Computed values

crystal & space group & system & theory & remark & highest zone-center phonon frequency [cm⁻¹] \\
\hline
Mg5SSe4 & R3m & - & r2SCAN & without LO-TO splitting & 377 \\
Co4HfNbSi4 & Cmmm & +2.4% [100] uniaxial strain & MACE-MPA-0 (machine-learned potential) & without LO-TO splitting & 493 \\